BaAu2Zn2In (P-3m1) by DFT-r2SCAN → average Bader volume per Ba atom 28.4 Å³, average Bader volume per Au atom 28.2 Å³, average Bader volume per Zn atom 17.2 Å³, average Bader volume per In atom 19.0 Å³
Ag$_7$Sr$_2$ (R-3m, no. 166) by DFT-r2SCAN → average Bader volume per Sr atom 20.3 Å³, average Bader volume per Ag atom 22.9 Å³
C$_{10}$H$_{17}$IO$_5$ (P2$_1$, no. 4) by r²SCAN+rVV10 → average Bader volume per C atom 7.3 Å³, average Bader volume per H atom 6.5 Å³, average Bader volume per O atom 14.0 Å³, average Bader volume per I atom 45.1 Å³
Pu (P2$_1$/m, no. 11) by DFT-r2SCAN → average Bader volume per Pu atom 24.3 Å³
W$_4$ZrSc (F-43m, no. 216) by DFT-r2SCAN → average Bader volume per Sc atom 10.8 Å³, average Bader volume per Zr atom 14.8 Å³, average Bader volume per W atom 21.2 Å³
CsMnI2Cl (P4/mmm) by r²SCAN+U+rVV10 → average Bader volume per Cs atom 37.6 Å³, average Bader volume per Mn atom 12.9 Å³, average Bader volume per I atom 45.7 Å³, average Bader volume per Cl atom 31.4 Å³
Ag$_3$C$_2$O$_6$ (P-1, no. 2) by r²SCAN+rVV10 → average Bader volume per Ag atom 17.7 Å³, average Bader volume per C atom 2.9 Å³, average Bader volume per O atom 13.3 Å³
Ta5V5Si6 (Amm2) by DFT-r2SCAN → average Bader volume per Ta atom 15.4 Å³, average Bader volume per V atom 10.3 Å³, average Bader volume per Si atom 16.8 Å³
InPd$_2$SrGe (P4/nmm, no. 129) by DFT-r2SCAN → average Bader volume per Sr atom 18.7 Å³, average Bader volume per Pd atom 23.1 Å³, average Bader volume per In atom 22.5 Å³, average Bader volume per Ge atom 19.1 Å³
GaIrBa$_2$ (R3m, no. 160) by r²SCAN+rVV10 → average Bader volume per Ba atom 46.2 Å³, average Bader volume per Ir atom 32.3 Å³, average Bader volume per Ga atom 20.1 Å³
CdPd2(PO4)2 (Fddd) by DFT-r2SCAN → average Bader volume per Cd atom 13.8 Å³, average Bader volume per Pd atom 17.4 Å³, average Bader volume per P atom 2.8 Å³, average Bader volume per O atom 12.8 Å³
CoAgF$_5$ (C2/m, no. 12) by r²SCAN+U → average Bader volume per Ag atom 16.1 Å³, average Bader volume per Co atom 7.1 Å³, average Bader volume per F atom 14.9 Å³
PtNi$_{15}$Fe$_4$ (P4/mmm, no. 123) by DFT-r2SCAN → average Bader volume per Fe atom 10.1 Å³, average Bader volume per Ni atom 10.9 Å³, average Bader volume per Pt atom 16.4 Å³
Pd$_2$MgCaGe$_2$ (P-3m1, no. 164) by DFT-r2SCAN → average Bader volume per Ca atom 14.5 Å³, average Bader volume per Mg atom 5.6 Å³, average Bader volume per Pd atom 23.8 Å³, average Bader volume per Ge atom 22.9 Å³
Y2ScS3 (P-3m1) by DFT-r2SCAN → average Bader volume per Y atom 15.1 Å³, average Bader volume per Sc atom 11.1 Å³, average Bader volume per S atom 26.1 Å³
C$_{17}$H$_{22}$O$_5$S (P1, no. 1) by r²SCAN+rVV10 → average Bader volume per C atom 8.6 Å³, average Bader volume per H atom 6.2 Å³, average Bader volume per O atom 15.7 Å³, average Bader volume per S atom 27.4 Å³